Simulation summary

formation of ZrFCl(OH)₂ and Zr(OH)₄ from HCl and Zr(OH)₃(OZrF(OH)₂) in an aqueous medium, undissociated molecules at 1 mol/L in pure water, no explicit solvent; PBE0-D3(BJ)/SMD//B3LYP-D4 (remark: checked against only a few measurements); reaction free energy at 25 °C: -29.8 kJ/mol
formation of HBr and SiH₃F from HF and SiH₃Br in aqueous solution, undissociated molecules at 1 mol/L in pure water, no explicit solvent; r2SCAN-D4/SMD//B3LYP-D4 (remark: checked against only a few measurements; the continuum hydrates HF too weakly); reaction free energy at 25 °C: -28.6 kJ/mol
aqueous reaction between Si(CH₃)₃(NHSi(OH)₃) and HF yielding Si(CH₃)₃(NH₂) plus SiF(OH)₃, undissociated molecules at 1 mol/L in pure water, no explicit solvent; DLPNO-CCSD(T)/CBS//B3LYP-D4 plus ωB97M-V/SMD solvation (remark: checked against only a few measurements; the continuum hydrates HF too weakly); reaction free energy at 25 °C: -70.8 kJ/mol
HCl(aq) + Zn(OH)(OGa(OH)₂(H₂O))(H₂O)₂(aq) → Ga(OH)₃(H₂O)(aq) + ZnCl(OH)(H₂O)₂(aq), undissociated molecules at 1 mol/L in pure water, no explicit solvent; LC-ωPBE-D3(BJ)/SMD//B3LYP-D4 (remark: checked against only a few measurements); reaction free energy at 25 °C: -38.0 kJ/mol
HCl(aq) + In(OH)₂(OInF(OH)(H₂O))(H₂O)(aq) → InFCl(OH)(H₂O)(aq) + In(OH)₃(H₂O)(aq), undissociated molecules at 1 mol/L in pure water, no explicit solvent; ωB97M-V/C-PCM//B3LYP-D4 (remark: checked against only a few measurements); reaction free energy at 25 °C: -44.5 kJ/mol
aqueous reaction H2O2 + H16OSi10 (SMILES O[SiH]1[SiH]2[SiH2][SiH]3[SiH2][SiH]([SiH2]2)[SiH2][SiH]1[SiH2]3) → H2O + H16O2Si10 (SMILES O[SiH]1O[SiH]2[SiH2][SiH]3[SiH2][SiH]([SiH2]2)[SiH2][SiH]1[SiH2]3), undissociated molecules at 1 mol/L in pure water, no explicit solvent; r2SCAN-D4/SMD//B3LYP-D4 (remark: checked against only a few measurements); reaction free energy at 25 °C: -487.7 kJ/mol
formation of Ge(OH)₃(ONH₂) and Ge(OH)₄ from NH₂OH and Ge(OH)₃(OGe(OH)₃) in an aqueous medium, undissociated molecules at 1 mol/L in pure water, no explicit solvent; PBE0-D3(BJ)/SMD//B3LYP-D4 (remark: checked against only a few measurements); reaction free energy at 25 °C: 8.3 kJ/mol
formation of SiF(NH₂)₃ and Si(NH₂)₄ from HF and Si(NH₂)₃(NHSi(NH₂)₃) in an aqueous medium, undissociated molecules at 1 mol/L in pure water, no explicit solvent; ωB97M-V/C-PCM//B3LYP-D4 (remark: checked against only a few measurements); reaction free energy at 25 °C: -91.3 kJ/mol
formation of HCl and Ge(OH)₄ from H₂O and GeCl(OH)₃ in aqueous solution, undissociated molecules at 1 mol/L in pure water, no explicit solvent; ωB97M-V/SMD//B3LYP-D4 (remark: checked against only a few measurements); reaction free energy at 25 °C: 26.3 kJ/mol; electronic energy of reaction: 39.6 kJ/mol
aqueous reaction HOOCCOOH + In(OH)2(OGa(OH)2(H2O))(H2O) → In(OH)2(OC(O)(C(O)(OH)))(H2O) + Ga(OH)3(H2O), undissociated molecules at 1 mol/L in pure water, no explicit solvent; ωB97M-V/C-PCM//B3LYP-D4 (remark: checked against only a few measurements); reaction free energy at 25 °C: 2.2 kJ/mol
aqueous reaction H4F2O3Si3 (SMILES F[Si]1(F)O[SiH2]O[SiH2]O1) + H2O → SiF2(OH)(OSiH2OSiH2OH), undissociated molecules at 1 mol/L in pure water, no explicit solvent; r2SCAN-D4/SMD//B3LYP-D4 (remark: checked against only a few measurements); reaction free energy at 25 °C: -1.8 kJ/mol
reaction of H₃PO₄ with Si(OH)₂(OSiH₃)₂ in aqueous solution to form H₂O and Si(OH)(OSiH₃)₂(OP(O)(OH)₂), undissociated molecules at 1 mol/L in pure water, no explicit solvent; r2SCAN-D4/SMD//B3LYP-D4 (remark: checked against only a few measurements); reaction free energy at 25 °C: 6.6 kJ/mol
the aqueous reaction H3PO4 + SiF(OH)2(OSiF3) → SiF3(OP(O)(OH)2) + SiF(OH)3, undissociated molecules at 1 mol/L in pure water, no explicit solvent; DLPNO-CCSD(T)/CBS//B3LYP-D4 plus ωB97M-V/SMD solvation (remark: checked against only a few measurements); reaction free energy at 25 °C: 21.1 kJ/mol
the aqueous reaction H3PO4 + SiBr(SiH3)3 → HBr + Si(SiH3)3(OP(O)(OH)2), undissociated molecules at 1 mol/L in pure water, no explicit solvent; r2SCAN-D4/SMD//B3LYP-D4 (remark: checked against only a few measurements); reaction free energy at 25 °C: 28.9 kJ/mol
HF(aq) + Al(OH)₂(OAlF(OH)(H₂O))(H₂O)(aq) → AlF₂(OH)(H₂O)(aq) + Al(OH)₃(H₂O)(aq), undissociated molecules at 1 mol/L in pure water, no explicit solvent; r2SCAN-D4/SMD//B3LYP-D4 (remark: checked against only a few measurements; the continuum hydrates HF too weakly); reaction free energy at 25 °C: -14.7 kJ/mol
formation of NH₃ and Hf(OH)₃(OOH) from H₂O₂ and Hf(OH)₃(NH₂) in aqueous solution, undissociated molecules at 1 mol/L in pure water, no explicit solvent; r2SCAN-D4/SMD//B3LYP-D4 (remark: checked against only a few measurements); reaction free energy at 25 °C: -82.5 kJ/mol